Computed values

amorphous InGaZnO4 of low density (4.75 g/cm³), Zn atom (bonded to 4 O at 1.93 to 1.99 Å), defect-free, quenched sample 4 by LAK on r2SCAN geometries (remark: such values missed their lab check; a learned potential made the glass) => C_Q(⁶⁷Zn) -12.6 MHz